## La9In3N2 (space group P-3m1, #164)
AM05 results
near-Fermi-level density of states (DOS, window half-width ≈ 0.4 eV): 0.897 states/eV per atom

## WNi3Zn2 (space group P4/mmm)
r²SCAN+rVV10 results
near-Fermi-level density of states (DOS, window half-width ≈ 0.2 eV): 0.539 states/eV per atom

## Ti2ZnO (space group Cmcm), (001) surface, 8.2 Å film
DFT (LDA) results
remark: doubtful: it includes the strain energy of another functional's geometry
surface formation energy: 1.74 J/m^2

## Pb5Se2Te3 (space group I4/mmm, #139)
DFT (r2SCAN) results
calculated electronic band gap: 0.75 eV

## Au3Ag (space group P63/mmc, #194), (0001) slab, 9.6 Å thick film
hybrid DFT (HSE06) results
remark: doubtful
near-Fermi-level density of states (DOS, window half-width ≈ 0.2 eV): 0.265 states/eV per atom

## Ir4CuAl5 (space group P4/mmm, #123), (110) slab, 8.4 Å thick film
r²SCAN+D3(BJ) results
E_vac − E_F: 5.04 eV

## SnSi2N4 (space group P21/m)
DFT (PBEsol) results
hole eff. mass (directional harmonic avg.): 1.286 mₑ
Voigt–Reuss–Hill shear modulus: 66.36 GPa
E_Hill: 178.7 GPa
max. Γ phonon freq. (computed cell): 1010 cm-1
Poisson's ratio (Voigt–Reuss–Hill average): 0.347
calculated Vickers hardness (empirical relation): 10.02 GPa

## RuRh2Pd (space group R-3m, #166), (11-20) slab, 8.0 Å thick film
r²SCAN+SOC results
near-Fermi-level density of states (DOS, window half-width ≈ 0.2 eV): 1.281 states/eV per atom

## Cr3Si-type Mo3Pt, gallium substitutional on platinum, 1 in every 8 substituted
hybrid DFT (HSE06) results
substitutional energy: -0.51 eV

## MgNi2P2 (space group I4/mmm, #139), platinum substitutional on nickel, 1 in every 10 substituted
PBEsol+DMFT results
largest persistent d-electron local moment in the paramagnet: 0.049 Bohr magnetons
largest instantaneous d-shell magnetic moment: 0.955 Bohr magnetons

## LaScAgGa (space group F-43m, #216), neutral scandium-on-lanthanum antisite defect, 32-atom cell, chemical potentials of the pure elements
DFT (PBEsol) results
formation energy: -0.34 eV

## cubic hafnium(IV) nitride (space group I-43d, #220), antimony substitutional on hafnium, 1 in every 12 substituted
MS0 results
remark: doubtful: it includes the strain energy of another functional's geometry
substitutional energy: 7.32 eV

## Ti6IrPd (space group Pm-3, #200), neutral palladium-on-titanium antisite defect, 32-atom cell, chemical potentials of the pure elements
DFT (r2SCAN) results
formation energy: -0.93 eV

## TaW4S8Se2 (space group P1)
optPBE-vdW results
remark: doubtful: the average over energy may be far from the value at the Fermi level itself, and can even change the other way
near-Fermi-level density of states (DOS, window half-width ≈ 0.4 eV): 0.248 states/eV per atom

## InGa4PAs4 (space group Imm2, #44), (010) slab, 4.0 Å thick film
DFT (PBEsol) results
surface formation energy: 0.55 J/m^2

## SrPd3P (space group C2/m, #12), gold substitutional on palladium (12-fold site), 1 in every 18 substituted
hybrid DFT (HSE06) results
remark: doubtful: it relaxed to a cell whose proportions differ from the given one's by over 8%
substitutional energy: 0.53 eV